| Crystal | Symmetry | Theory | r2SCAN+SOC band gap [eV] |
|---|---|---|---|
| PbPdUO₆ | P-31c | r2SCAN + spin-orbit coupling | 1.26 |
| CoAuS₂ | R-3m | r2SCAN + spin-orbit coupling | 0.47 |
| La₂HAsO | I-4m2 | r2SCAN + spin-orbit coupling | 0.13 |
| Cs₃Ca₂PbF₉ | P-3m1 | r2SCAN + spin-orbit coupling | 4.96 |